DFT results

We ran HSE06 hybrid DFT on polar orthorhombic (Pca21) HfO2 with Ca on 3.12% of the cation sites and Nb on 6.25% of the cation sites (stress-free, one quasi-random Hf29Nb2CaO64 cell) (remark: not checked against measurements) and found that its one third of the trace of the optical dielectric tensor is 4.48.

When the bcc Mo Σ5 (310)[001] symmetrical tilt grain boundary containing Ni (substituting for Mo, 3.19 solute atoms per nm²) is calculated with PBEsol + Landauer transport (remark: the same calculation in r2SCAN missed its lab check on pure metals' clean boundaries; the solute changed the boundary's structure), the segregation-induced change in GB specific resistance is 0.19 fΩ m², the RA product is 0.826 fΩ m², the ⟨R⟩, average electron reflection probability is 51.1 % and the Landauer–Büttiker conductance per unit area is 0.6189 ×10¹⁵ S/m².

When interstitial fluorine in amorphous indium zinc oxide (In:Zn = 1:1) (at a site where it rests at charge -1 as a fluoride ion, with F bonded to Zn at 2.04 Å, In at 2.10 Å, Zn at 2.11 Å, Fermi level at the conduction band minimum, against ½F2) is calculated with HSE06 hybrid DFT (remark: a learned potential made the glass; not checked against measurements; one site in one model), the formation energy of the defect in the -1 charge state is -3.19 eV.

We ran scalar-relativistic PBE0 on the Sr + Pd system (two neutral atoms in free space) (lowest electronic state found, relative to the separate atoms) (remark: not checked against measurements) and found that its interaction energy at a separation of 0.3 Å is 10444.6 eV, its interaction energy at a separation of 0.35 Å is 7095.9 eV, its interaction energy at a separation of 0.4 Å is 5036.0 eV, its interaction energy at a separation of 0.45 Å is 3537.4 eV, its interaction energy at a separation of 0.5 Å is 2549.4 eV and its interaction energy at a separation of 0.6 Å is 1438.4 eV.

We ran RPBE//r²SCAN+rVV10 on the removal of one surface atom as SiF2(g) on Si(100)-(2×1) passivated with one Cl per dimer atom, in which 6.8 Cl/nm² have been swapped for F (1.18 nm² cell) (remark: not checked against measurements; an upper bound) and found that its E$_{rem}$, lowest value among the sites found, any ligands sourced from the surface is 3.71 eV.

When a Cl atom (bonded to Si, and to Ru of the surface; one of 4 alike) of intact adsorbed Si2Cl6 on bare RuAl(110) (coverage 1.00 per nm²) is calculated with RPBE ΔSCF on r²SCAN+rVV10 geometries (remark: not checked against measurements; at best metastable, as a reacted form is lower), the Cl 2p3/2 core-electron binding energy shift (ΔCEBE) relative to Cl bound to Si in an isolated Si$_{2}$Cl$_{6}$ molecule once the adsorbate-free substrate's work function is added is -1.26 eV.

When an In atom (bonded to 4 O; 3.39 Å from the defect) at an O vacancy holding one H (charge +1; as H on metal; the missing O was bonded to 2 In and 2 Zn; nearest metals In at 2.0 Å, Zn at 2.2 Å, In at 2.3 Å, Zn at 2.6 Å and In at 3.4 Å) in amorphous mixed oxide of indium, gallium and zinc in the atomic proportions 4:2:3 is calculated with LAK on r²SCAN geometries (remark: such values missed their lab check, which had only other elements; a learned potential made the glass), the QCC C_Q for In-115 is -334 MHz.

When gaseous SiCl2(NCO) (name: dichloro(isocyanato)silicon) is calculated with B2GP-PLYP-D3(BJ)//ωB97X-D3(BJ) (remark: not checked against measurements), the VIE is 8.94 eV, the adiabatic ionization energy is 7.61 eV, the vertical electron affinity EA_v is 1.81 eV, the EA_adiab is 2.84 eV and the anion VDE is 3.73 eV.

When scission of surface-bound SiH$_{2}$(CH$_{3}$)$_{2}$ into surface-bound SiH$_{2}$CH$_{3}$ and CH$_{3}$ on Ir(111) is calculated with RPBE//rev-vdW-DF2 (remark: it probably has a faster way to split; no saddle was found on the path; a reactant or product has no intact minimum; further bonds break past the saddle), the energy of the highest point on the proposed path relative to the gas-phase reactant is 0.22 eV.

When an O atom (bonded to 1 In, 1 Ga and 1 Zn; 2.86 Å from the defect) at an O vacancy holding one H (charge +1; as H on metal; the missing O was bonded to 2 Ga and 1 Zn; nearest metals Ga at 1.7 Å, Zn at 1.8 Å, Ga at 2.1 Å, Zn at 3.6 Å and In at 3.6 Å) in amorphous phase of InGaZnO$_{4}$ (3 K/ps quench) is calculated with r2SCAN meta-GGA (remark: such values missed their lab check; a learned potential made the glass; includes a lasting rearrangement of the glass), the nuclear quadrupole coupling constant C_Q of ¹⁷O is 5.25 MHz and the η (EFG) is 0.15.

We ran r²SCAN ΔSCF on r²SCAN+rVV10 geometries on a surface Cu atom (bonded to 9 Cu, and to I of the adsorbate; level with the adsorbate-free surface's top heavy atom; one of 3 alike) beside reacted HI (split into I (on Cu) and H (on Cu)) on bare Cu(111) (coverage 1.14 per nm²) (remark: its lab check passed, but had no case like this; other products may be lower) and found that its Cu 2p3/2 core-level binding energy relative to E$_{F}$ (calibrated against one experimental peak) is 932.70 eV, its ΔBE(Cu 2p3/2) vs. the substrate peak is -0.10 eV, its initial-state component of the Cu 2p3/2 binding energy shift with respect to the substrate line is -0.22 eV and its core-hole screening contribution to the Cu 2p3/2 BE shift relative to the substrate signal is 0.12 eV.

When the model's 18 O atoms bonded to four Zr in the amorphous ZrO2 in a stack of amorphous ZrO2 on amorphous Al2O3 is calculated with PBEsol on HSE06 geometries (remark: atoms' shifts narrowly missed their lab check; one small model of the interface), the mean O 1s chemical shift (initial state) from the average binding energy in the bulk-like region of the amorphous ZrO$_{2}$ is 0.15 eV, the lower end of the range of initial-state O 1s binding energy shifts from the average line inside the amorphous ZrO$_{2}$ is -0.45 eV and the max. initial-state O 1s BE shift (vs. mean BE inside the a-ZrO$_{2}$) is 0.45 eV.

When the reaction F* + Hf(NMe2)4 → NMe2* + HfF(NMe2)3 (Hf(NMe2)4 = tetrakis(dimethylamido)hafnium) on amorphous Si3N4 with 4.3 F and 4.3 NH per nm² (1.16 nm² cell) is calculated with r²SCAN+rVV10 (remark: its edge-sharing tetrahedra may be unusually reactive; one patch of a glass that a learned potential made; the slab has a lower form), the length of the new N-Si bond in the product is 1.70 angstrom.

When the SnClI⁻ + Cl dissociation channel of electron attachment to an isolated SnCl$_{2}$I molecule is calculated with r²SCAN-D4//ωB97X-D3(BJ) (remark: not checked against measurements), the 0 K thermochemical limit for the reaction is 0.34 eV.

When the oxidation of the Si–Ge bond in Si(OSiH$_{3}$)$_{3}$-GeH$_{3}$ (a cluster model of native-oxide-covered SiGe) by aqueous H$_{2}$O$_{2}$ (3 further explicit waters, etchant at 1 mol/L, a second alternative to the lowest path found, one-step oxidation) is calculated with PBE0-D3(BJ)/SMD//B3LYP-D4 (remark: this method missed its lab check; ωB97M-V's barriers for Ge and SiGe are far above those from measured etch rates), the ΔG‡(25 °C, largest rise from reactants or any earlier minimum) is 100.6 kJ/mol.

When the decomposition of chemisorbed or physisorbed CH$_{3}$NCH$_{2}$CH$_{2}$N to surface-bound CH$_{2}$NCH$_{2}$CH$_{2}$N and H on Al/Ni-terminated NiAl(110) is calculated with RPBE//rev-vdW-DF2 (remark: not checked against measurements), the reaction energy relative to isolated adsorbed species, without coadsorbate interactions is 0.44 eV.